[DFT-PBEsol] In3GaAlSb5 (space group P1, #1), P1 ordered phase, 47% dissimilar pairs (remark: doubtful: it includes the strain energy of another functional's geometry): configurational energy relative to the ordered Cm structure containing 37% unlike pairs = -2.339 meV/atom